DFT results

r2SCAN molecular dynamics gives one impact of a neutral 50 eV Ar atom on one-layer-thick 2D MoS2 (incident at 75° from the normal, on a line that passes 1.74 Å from S at the top and 1.81 Å from S at the top, slab at 0 K, depths below the host's highest atom, negative above it) (remark: one trajectory, not a mean) a kinetic energy of the projectile (at 0.8 fs) of 50.02 eV, a kinetic energy of the projectile (at 5 fs) of 50.01 eV, a kinetic energy of the projectile (at 9.2 fs) of 49.99 eV, a kinetic energy of the projectile (at 13.4 fs) of 49.99 eV, a kinetic energy of the projectile (at 17.6 fs) of 49.94 eV and a kinetic energy of the projectile (at 21.8 fs) of 49.77 eV.
r2SCAN molecular dynamics gives one impact of a neutral 25 eV Ar atom on hydroxylated monoclinic HfO2(-111) with 2.3 terminal OH and 2.3 bridging OH per nm², after 4.6 exchanges per nm² of OH for F (incident along the normal, aimed at a point 0.1 Å from the highest Hf atom, on a line that passes 1.88 Å from F 0.6 Å above the top and 0.10 Å from Hf 0.4 Å below the top, slab at 0 K, depths below the host's highest atom, negative above it) (remark: the total energy wasn't well conserved; one trajectory, not a mean) a kinetic energy of the projectile (at 39.4 fs) of 9.76 eV, a kinetic energy of the projectile (at 48.5 fs) of 10.99 eV, a kinetic energy of the projectile (at 57.4 fs) of 11.07 eV and a kinetic energy of the projectile (at 66.3 fs) of 11.05 eV.
r2SCAN molecular dynamics gives one impact of a neutral 25 eV H atom on bare TiN(100) (incident along the normal, on a line that passes 1.08 Å from N at the top and 1.12 Å from Ti 0.2 Å below the top, slab at 0 K, depths below the host's highest atom, negative above it) (remark: the total energy wasn't well conserved; one trajectory, not a mean; leaves out the loss to the electrons, which may be larger) a kinetic energy of the projectile (at 68.5 fs) of 7.99 eV.
r2SCAN molecular dynamics predicts that one impact of a neutral 50 eV Ar atom on α-quartz SiO2(0001) with 9.7 geminal silanols per nm² plus 2.8 HCl per nm² (incident along the normal, on a line that passes 1.88 Å from Cl 2.1 Å above the top and 0.48 Å from H 0.6 Å above the top, slab at 0 K, at the moment of the greatest force on the projectile) (remark: the total energy wasn't well conserved; one trajectory, not a mean) has a kinetic energy of the projectile of 25.53 eV.
r2SCAN molecular dynamics predicts that one impact of a neutral 25 eV Ar atom on one-layer-thick 2D WS2 (incident along the normal, on a line that passes 1.08 Å from S at the top and 1.12 Å from W 1.6 Å below the top, slab at 0 K, depths below the host's highest atom, negative above it) (remark: one trajectory, not a mean) has a kinetic energy of the projectile (at 1.2 fs) of 25.02 eV, a kinetic energy of the projectile (at 7.1 fs) of 24.92 eV, a kinetic energy of the projectile (at 13 fs) of 24.06 eV, a kinetic energy of the projectile (at 19.2 fs) of 20.17 eV, a kinetic energy of the projectile (at 26.5 fs) of 11.52 eV and a kinetic energy of the projectile (at 39.2 fs) of 3.14 eV.
r2SCAN molecular dynamics gives one impact of a neutral 15 eV Ar atom on initially bare Cu(111) after adding 9.1 Cl per nm² (incident along the normal, aimed at a point 0.1 Å from the highest Cu atom, on a line that passes 1.83 Å from Cl 1.6 Å above the top and 1.97 Å from Cl 1.6 Å above the top, slab at 0 K, depths below the host's highest atom, negative above it) (remark: one trajectory, not a mean) a kinetic energy of the projectile (at 1.3 fs) of 15.02 eV, a kinetic energy of the projectile (at 8.9 fs) of 14.87 eV, a kinetic energy of the projectile (at 16.7 fs) of 13.87 eV, a kinetic energy of the projectile (at 25 fs) of 10.18 eV, a kinetic energy of the projectile (at 31 fs) of 6.44 eV and a kinetic energy of the projectile (at 38.9 fs) of 2.80 eV.
r2SCAN molecular dynamics gives one impact of a neutral 50 eV Kr atom on clean Si(100)-p(2×2) with buckled dimers (incident along the normal, on a line that passes 1.79 Å from Si at the top and 0.84 Å from Si 1.4 Å below the top, slab at 0 K, depths below the host's highest atom, negative above it) (remark: one trajectory, not a mean) a kinetic energy of the projectile (at 1.2 fs) of 50.00 eV, a kinetic energy of the projectile (at 7.3 fs) of 49.89 eV, a kinetic energy of the projectile (at 13.3 fs) of 49.38 eV, a kinetic energy of the projectile (at 19.5 fs) of 47.86 eV, a kinetic energy of the projectile (at 25.7 fs) of 44.45 eV and a kinetic energy of the projectile (at 32.3 fs) of 38.52 eV.
r2SCAN molecular dynamics gives one impact of a neutral 35 eV Ar atom on NH2- and NH-terminated a-Si3N4 (rearranged structure) (incident along the normal, on a line that passes 1.12 Å from N 4.2 Å below the top and 0.41 Å from Si 5.2 Å below the top, slab at 0 K, depths below the host's highest atom, negative above it) (remark: one trajectory, not a mean; a learned potential made the glass) a kinetic energy of the projectile (at 256.9 fs) of 3.07 eV.